Crystal  Space group  Functional  Result
Na2TcCl2F4  C2/m  r2SCAN meta-GGA  m_e* 10.00 m_e
C9H11NO4S  P2_1, no. 4  r2SCAN with spin–orbit coupling  spin-orbit-induced spin splitting in the valence band 0.00 meV; SOC-induced conduction-band spin splitting 0.00 meV
Ti5VRh4  P4/mmm  r2SCAN meta-GGA  minimum Ti–Rh interatomic distance 2.65 Å; minimum Ti–V interatomic distance 2.68 Å
AlSBr  Pca2_1, no. 29  r2SCAN+rVV10  absolute value of the nuclear quadrupole coupling constant of sulfur 13.5 MHz; highest nuclear quadrupole resonance frequency of sulfur 6.77 MHz; bromine electric field gradient (V_zz) 30.9 ×10²¹ V/m²; EFG asymmetry (Br) 0.05; absolute value of the nuclear quadrupole coupling constant of bromine 231 MHz; highest nuclear quadrupole resonance frequency of bromine 115 MHz
HfRh4Zn2Ga  P4/mmm  r2SCAN meta-GGA  L* value 76; color coordinate a* -3; colour coordinate b* 1; C* 3
TiNiGe half-Heusler  -  HSE06 hybrid DFT  calculated min. direct gap 1.85 eV; bandgap calculated with spin–orbit coupling (SOC) 0.84 eV
NaMoO(P2O7)  P212121  r2SCAN+U  distance to the convex hull 4 meV per atom; mass density 3.30 g/cm³
Rb2AsI5  I4mm, no. 107  r2SCAN+rVV10  cell volume per atom 44.6 Å³ per atom